Computed values

We ran AM05 on CsKS in #131 and found that its formation energy is -1.15 eV atom⁻¹.
We ran r2SCAN meta-GGA on CaAuZn2Si in #107 (uniaxial [100] strain of -3.6%, laterally clamped) and found that its lowest optical phonon frequency at Γ (imaginary shown as negative) is 89.67 1/cm.
We ran vdW-DF3-opt2 on ferroelectric orthorhombic HfO2 (uniaxial [001] strain of -4.5%, laterally clamped) and found that its ΔE vs. the undeformed cell is 26.92 meV/atom and its uniaxial stress (+ tensile, − compressive) is -16.00 GPa.
When Sn3PtS6Se2 in #156 is calculated with rVV10, the C44 is 9.55 GPa and the Hill-averaged Poisson ratio is 0.272.
When GaGe2Sb in #122 is calculated with HSE06 hybrid DFT (remark: doubtful), the theoretical E_g^dir is 0.298 eV.
When BaSrRh2Co2As4 in C222 is calculated with DFT (PBEsol), the density of states within about 0.4 eV of the Fermi energy is 0.739 states/eV per atom, the arithmetic mean of the Voigt and Reuss shear moduli is 39.99 GPa, the E_VRH is 103.7 GPa, the highest Γ-point phonon frequency of the simulation cell is 281.2 1/cm, the mixing enthalpy with respect to I-4m2 SrRhCoAs2 and I-4m2 BaRhCoAs2 is 5.325 meV/atom and the Hill-averaged Poisson ratio is 0.297.
When Ga2AlBP4 in #160 ((11-20) plane strained biaxially by -2.25%, remaining dimensions unchanged) is calculated with DFT (PBEsol) (remark: doubtful), the relative permittivity ε_r (electronic contribution, averaged over directions) is 10.06 and the mean long-wavelength refractive index is 3.172.
When PdAgCu in #156 is calculated with EAM (force field) (remark: without LO-TO splitting), the maximum zone-center phonon frequency (no LO-TO splitting) is 204 1/cm.